Simulation summary

- Ca2Ni3AuGe4 (No. 115): r2SCAN meta-GGA unscreened plasma frequency 4.78 eV, rms band velocity at the Fermi level 5.68 ×10⁵ m/s, λ × ρ0 12.7 ×10⁻¹⁶ Ω m², ωp,min 3.14 eV, ωp,max 5.41 eV, product of resistivity and electron mean free path along the most favourable axis 9.82 ×10⁻¹⁶ Ω m²